Calculated properties

Al3PAsSb (Imm2) | DFT (PBEsol) | E_f -0.3 eV atom⁻¹
Sn3C (P-3m1) | DFT (PBEsol) | E_f 0.5 eV atom⁻¹
rhombohedral Ca2 Cu1 Pt3 (R-3m, #166) | DFT (PBEsol) | E_f -0.8 eV atom⁻¹
HfAg2 (P4/nmm) | OFR2 | E_f -0.1 eV atom⁻¹
rhombohedral Ge3 Si11 (R3m, #160) | AM05 (remark: doubtful: it includes the strain energy of another functional's geometry) | E_f 0.0 eV atom⁻¹
D019 MoRh3 (P63/mmc, #194) | r2SCAN meta-GGA | E_f -0.3 eV atom⁻¹
Ta4Hf3NbC4 (P1) | SevenNet-l3i5 (machine-learned potential) | E_f -0.6 eV atom⁻¹
PtPbBiO6 (P312) | HSE06 hybrid DFT | E_f -0.6 eV atom⁻¹